DFT results

Compound & Symmetry & Case & Theory & Remark & Result \\
\hline
an isolated pair of neutral Sn and Lu atoms & - & lowest electronic state found, relative to the separate atoms & scalar-relativistic ωB97M-V & not checked against measurements & interaction energy (1.5 Å apart) 34.50 eV; interaction energy (1.6 Å apart) 23.01 eV; interaction energy (1.8 Å apart) 10.00 eV; interaction energy (2 Å apart) 3.951 eV; interaction energy (2.2 Å apart) 0.695 eV; interaction energy (2.4 Å apart) -0.861 eV \\
H-passivated Si(110) surface with one H bonded to each top-layer Si & - & band of the bend of SiH bonded to three Si (24 modes per cell), supercell cross-section 1.3 nm² & rev-vdW-DF2 & not checked against measurements & infrared intensity (per cell, field normal to the surface) 14 km/mol \\
the aqueous cleavage of the Si-H bond of SiH(SiH3)2-H (a cluster model of silicon) by water (helped by NH3) & - & 3 further explicit waters, etchant at 1 mol/L, associative path & r2SCAN-D4/SMD//B3LYP-D4 & this method missed its lab check & Gibbs energy of the reactant complex relative to the separated reactants (25 °C) 27.4 kJ/mol; Gibbs energy of the first transition state relative to the separated reactants (Si-O forms and H transfer, 25 °C) 72.4 kJ/mol; Gibbs energy of the intermediate relative to the separated reactants (adduct, 25 °C) 68.1 kJ/mol; Gibbs energy of the second transition state relative to the separated reactants (Si-H breaks and H transfer, 25 °C) 75.7 kJ/mol; Gibbs energy of the product complex relative to the separated reactants (25 °C) -36.1 kJ/mol \\
a-Si$_{3}$N$_{4}$ surface at coverages of 4.3 nm⁻² for NH$_{2}$ and 4.3 nm⁻² for NH & - & etch step (*N)3Si(NH2) + HF(g) + H2O(g) → (*N)2SiF(NH2) + *NH + H2O(g) (HF breaking the Si-N back bond, with H2O as the proton's relay), scission of the 1.77 Å bond at the Si with starting Si-N bonds of 1.72, 1.75, 1.77 and 1.77 Å, in-plane cell area 1.16 nm² & HSE06-D3(BJ)//r2SCAN+rVV10 with a CCSD(T) cluster correction & r2SCAN+rVV10 missed its lab check on barriers; a lower path may exist; its edge-sharing tetrahedra may be unusually reactive; one patch of a glass that a learned potential made; one site of one small amorphous model; the surface is metastable, as it has a lower form & activation barrier (from the adsorbed state) 1.72 eV; transition-state energy (relative to the separated reactants) 0.57 eV; reverse barrier (from the adsorbed products) 2.06 eV \\
SiC & F$\bar{4}$3m & substitutional N on the Si sublattice at an anti-phase boundary on (110), translated along the interface relative to the ideal geometry, total charge +1 & r²SCAN & not checked against measurements; the reference site may not be converged & segregation energy (on the site nearest the fault plane, negative if bound) -2.977 eV \\
In-Ga-Zn oxide (amorphous, 4:2:3 metal atomic ratio) & - & O atom (bonded to 2 In and 1 Zn; 3.13 Å from the defect) at an O vacancy (charge 0; the missing O was bonded to 1 In, 1 Ga and 1 Zn; nearest metals Ga at 1.5 Å, In at 1.7 Å, Zn at 2.3 Å, In at 3.2 Å and Zn at 3.4 Å) & LAK on r2SCAN geometries & such values missed their lab check; a learned potential made the glass & quadrupole coupling C_Q of ¹⁷O 4.39 MHz \\
Ru & P63/mmc & (1 1 -2 14) surface, unreconstructed, vicinal to (0001) & r2SCAN+rVV10 on rescaled PBEsol geometries & not checked against measurements & work function 4.77 eV \\
NaTl-type LiZn & Fd-3m & - & RPBE + Boltzmann transport & the same calculation in r2SCAN missed its lab check & electron mean free path at 295 K, as ρλ over the phonon-limited resistivity 10.2 nm; current-weighted electron mean free path at 295 K 10.6 nm \\
wurtzite AlN & P63mc & Hf on Al's site, charge +1, atom: N with 3 Al at 1.89 to 1.91 Å and 1 Hf at 2.02 Å, 2.0 Å from the defect & r2SCAN ΔSCF & such values missed their lab check & core-level N 1s binding-energy shift (relative to the perfect crystal) 0.62 eV; initial-state part of the N 1s shift (relative to the perfect crystal) 0.80 eV; final-state (screening) part of the N 1s shift (relative to the perfect crystal) -0.18 eV \\
O$_{3}$* → O$_{2}$* + O* on Rh(111) precovered with 9.9 O/nm² & - & cell cross-section 1.01 nm^2 & rev-vdW-DF2 & this method missed its lab check on clean surfaces' barriers; the layer rearranges into a higher form than its reference, and a lower one may exist; the saddle has no imaginary mode on a rigid slab; the search may have missed a lower arrangement of the layer & reverse activation barrier from the separately adsorbed products 1.53 eV \\
monoclinic HfO2 & P21/c & interstitial Rh, net spin 0 μB at charge +3 and 1 μB at charge +2 & DD-r2SCAN & a lower electronic state was found; such values missed their lab check & emission width at 0 K (electron capture at charge +3) 0.68 eV \\
Fe & Im-3m & cleavage through a sheet of Cu on Fe sites in the (110) plane, 4.55 Cu per nm² or 1 per 4 primitive cells of the plane, neutral cell, cut between atomic planes 1.97 Å apart & GGA-PBEsol & this method missed its lab check & change in the relaxed work of separation per Cu atom (its segregation energy from the crystal to the new surface, negative if it embrittles) -0.69 eV; relative change in the relaxed work of separation (from the pure crystal's) -8.6 % \\
α-Al$_{2}$O$_{3}$ & - & C dopant on an Al site neighboring a Zn dopant on an Al site, charge 0, atom: Zn with 6 O at 1.91 to 2.19 Å, part of the defect & HSE06 ΔSCF on r2SCAN geometries & such values missed their lab check, which had only other elements & core-level Zn 2p binding-energy shift (relative to Zn on Al's site at charge -1) 0.80 eV \\
deprotonation of [Fe(C$_{3}$H$_{4}$N$_{2}$)(H$_{2}$O)$_{5}$]²⁺ in water to give [Fe(C$_{3}$H$_{4}$N$_{2}$)(OH)(H$_{2}$O)$_{4}$]⁺ and H⁺ & - & ligand, in any protonation state: imidazole & r2SCAN-D4/SMD//B3LYP-D4 with 12 explicit outer waters & the same calculation in ωB97M-V/SMD missed its lab check; the method's mean absolute error on like measurements is 2.6 log units & pKa at 25 °C 6.2 \\
PCl3 adsorbed on bare anatase TiO2(101) & - & coverage 0.86 per nm², reacted: split into PCl2 (on O and Ti) and Cl (on Ti), 1 P-Cl bond opened & HSE06-D3//r2SCAN+rVV10 & not checked against measurements; other products may be lower & reactive adsorption energy from the gas (negative if exothermic) -2.02 eV \\
wurtzite AlN with 33.3% Sc on the cation sublattice & - & (0001) layer biaxially strained by -1%, one quasi-random Al$_{32}$Sc$_{16}$N$_{48}$ structure, one polar domain & GGA-PBEsol & not checked against measurements & elastic constant C11 304 GPa; elastic constant C12 154 GPa; elastic constant C13 134 GPa; elastic constant C33 213 GPa; elastic constant C44 90 GPa \\
GaN & - & Ge dopant on a N site, ground-state configuration in each charge state & DD-r2SCAN & not checked against measurements & lowest principal value of the elastic dipole (positive if it expands the crystal) (charge -1, Fermi level at the valence band top) 23.7 eV; middle principal value of the elastic dipole (positive if it expands the crystal) (charge -1, Fermi level at the valence band top) 23.7 eV; highest principal value of the elastic dipole (positive if it expands the crystal) (charge -1, Fermi level at the valence band top) 27.7 eV \\
InGaZnO$_{4}$ (amorphous) & - & O atom (bonded to 3 In and 1 Zn; 2.61 Å from the defect) at an O vacancy holding two H (charge 0; as two H on metals; the missing O was bonded to 2 In, 1 Ga and 1 Zn; nearest metals Ga at 2.1 Å, In at 2.2 Å, Zn at 2.3 Å, In at 2.5 Å and Zn at 3.2 Å) & HSE06 on r2SCAN geometries & such values missed their lab check; a learned potential made the glass; the sign means little, as η is near 1 & quadrupole coupling C_Q of ¹⁷O 1.40 MHz \\
oxygen vacancy (V_O) in amorphous indium gallium zinc oxide with In:Ga:Zn = 3:2:1 & - & 174-atom supercell, sample 5 & HISS + transition-state theory with r2SCAN prefactors & a learned potential made the glass; not checked against measurements & log10 of the defect's diffusivity in cm²/s (charge +2, at 100 °C) -19.2; log10 of the defect's diffusivity in cm²/s (charge +2, at 200 °C) -15.5; log10 of the defect's diffusivity in cm²/s (charge +2, at 300 °C) -13.0; log10 of the defect's diffusivity in cm²/s (charge +2, at 400 °C) -11.3 \\
α-cristobalite SiO2(101) with 4.9 single silanols per nm² & - & S atom (in a molecule with no bond to the surface; bonded to H and C; accepting an H bond from O) of intact adsorbed PhSH, coverage 0.61 per nm² & PBEsol ΔSCF on r2SCAN+rVV10 geometries & not checked against measurements & core-level S 2p3/2 binding-energy shift (relative to S bonded to H and C in gaseous PhSH) -0.21 eV \\
Cl-passivated Ge(110) & - & reaction GeH4(g) + Cl* → H* + GeH3Cl(g) (exchange with a surface group; the two bonds swap partners) at a surface Ge atom, periodic surface cell, 1.36 nm² & HSE06-D3(BJ)//r2SCAN+rVV10 & not checked against measurements; includes a rearrangement after desorption; includes the strain of a crowded layer & desorption energy of the gaseous product -1.15 eV \\
gas-phase reaction AlH3(thf) → AlH3 + THF & - & thf: tetrahydrofuran & a collision-limit estimate on ωB97M(2)//PBE0-D3(BJ) & not checked against measurements & log10 of an upper bound on the high-pressure rate constant in s⁻¹ (200 °C) 5.9; log10 of an upper bound on the high-pressure rate constant in s⁻¹ (300 °C) 7.9; log10 of an upper bound on the high-pressure rate constant in s⁻¹ (400 °C) 9.3 \\
gaseous IrCp(C4H6) & - & C4H6: butadiene & PBE0-D3(BJ) & - & dipole moment 1.33 D; HOMO energy -5.72 eV; calculated HOMO-LUMO gap 5.54 eV; zero-point energy 455.9 kJ/mol; standard entropy at 298 K 388 J/(mol K); harmonic wavenumber of the strongest infrared band 3118 cm-1 \\
MoN & Pnma & vacancy-mediated migration of Al, substituting for Mo, with an Mo vacancy partner, cell setting b < c < a, rich conditions bounded by the elemental phases or by spontaneous vacancy formation, other compounds neglected & RPBE on r2SCAN geometries & the same calculation in r2SCAN missed its lab check; the perfect host can distort, which makes this less sure; a structure wasn't relaxed in its final electronic state; diffusion in real samples may be far faster & activation energy of diffusion with equilibrium vacancies (Mo-rich) 2.82 eV; activation energy of diffusion with equilibrium vacancies (N-rich) 2.38 eV \\
Si2N2O & Cmc21 & P on Si's site, charge -2, spin 1/2, about C1 symmetry, nucleus: Si with 1 O at 1.62 Å and 3 N at 1.71 to 1.72 Å, 2.73 Å from the atom with the most spin & HSE & this charge is never the stable one & net spin on the atom (in its Voronoi cell) 0.009 electrons; net s spin on the atom (in its PAW sphere) 0.002 electrons; net p spin on the atom (in its PAW sphere) 0.003 electrons; net d spin on the atom (in its PAW sphere) 0.001 electrons \\
Al$_{3}$Sc & Pm$\bar{3}$m & suspended (111)-oriented film, 1.18 nm in thickness,, 5-atomic-layer slab, ordered H adsorption on the top side at a coverage of 3.5 × 10¹⁴ atoms/cm² & r²SCAN & - & height of H above the film's highest atom 0.89 Å; shortest distance from adsorbed H to Al 1.88 Å; shortest distance from adsorbed H to Sc 2.03 Å \\
planar-constrained hexagonal h-ZnO with 16.7% of the cations replaced by Sr & - & stress-free, Zn$_{40}$Sr$_{8}$O$_{48}$ SQS supercell, one configuration & r2SCAN+rVV10 & not checked against measurements & lattice constant a 3.520 Å; lattice constant c 4.639 Å \\
Si$_{22}$C$_{22}$O$_{33}$H$_{66}$ model of organosilicate glass (SiCOH) with a methyl-to-silicon ratio of 1 & - & reaction Si-CH3 + HF → Si-F + CH4 of one molecule with one Si-CH3 bond, attack at the Si of one SiO3C1 unit, 1.84 Å bond taken as typical, leaving C attached to 3 H and 1 Si at 109°, 111° and 113° to this bond & rev-vdW-DF2 on r2SCAN+rVV10 geometries & the same calculation in r2SCAN+rVV10 missed its lab check on reaction energies; the glass is a bond-switching model & reaction energy (from the free gas and the empty glass, with the by-product removed to the gas, negative if favourable) -1.43 eV \\
HfCl$_{4}$ adsorbate on a clean In$_{0.5}$Ga$_{0.5}$As(110) substrate & - & coverage 0.69 × 10¹⁴ cm⁻², molecular state & r2SCAN+rVV10 & the alloy is an ordered stand-in & deformation energy of the surface 0.49 eV; deformation energy of the adsorbate 2.02 eV; interaction energy of the deformed adsorbate and surface -3.76 eV; nonlocal dispersion term of the adsorption energy -0.46 eV; zero-point energy change on adsorption 0.01 eV; highest harmonic wavenumber of the adsorbate 376 cm-1 \\
RuCl2(NH2)⁺ + Cl dissociation pathway of isolated RuCl3(NH2)⁺ & - & - & ωB97M-V//ωB97X-D3(BJ) & not checked against measurements & dissociation energy at 0 K 2.22 eV \\
the reaction Ni(EtCp)2* + H* → Ni(EtCp)* + EtCpH* on Ni/Si-terminated NiSi(111) & - & EtCpH: 1-ethylcyclopentadiene & harmonic transition-state theory on RPBE//rev-vdW-DF2 & the path may rise further; only an estimate, as no saddle converged & log10 of the forward rate constant in s⁻¹ (200 °C, per site at unit coverages) -7.1; log10 of the forward rate constant in s⁻¹ (300 °C, per site at unit coverages) -3.6; log10 of the forward rate constant in s⁻¹ (400 °C, per site at unit coverages) -1.1; log10 of the backward rate constant in s⁻¹ (300 °C, per site at unit coverages) -15.8 \\
C solute at the Σ13 (510)/[001] symmetrical tilt grain boundary of bcc Mo & - & substitutional at a Mo site 1.4 Å from the GB plane, one solute per 0.76 nm² & r²SCAN & this method missed its lab check; the solute relaxes over 1 Å off that site & segregation energy from an interstitial site in bulk Mo (negative if bound) -0.74 eV \\